{"compound": "Rh2IrIn3", "space_group": "Cmmm", "method": "r2SCAN meta-GGA", "Fermi-level DOS including spin-orbit effects [per eV per atom]": 0.54}
{"compound": "Au₄In₆K", "space_group": "P6̄m2", "method": "r2SCAN meta-GGA", "Fermi-level DOS including spin-orbit effects [per eV per atom]": 0.30}
{"compound": "Hf₃Rh₄Y", "space_group": "R3̄m", "method": "r2SCAN meta-GGA", "Fermi-level DOS including spin-orbit effects [per eV per atom]": 0.45, "cohesive energy E_c including the spin-orbit interaction [eV per atom]": 6.30}
{"compound": "LaPd5Sb", "space_group": "R-3", "method": "r2SCAN meta-GGA", "Fermi-level DOS including spin-orbit effects [per eV per atom]": 0.31}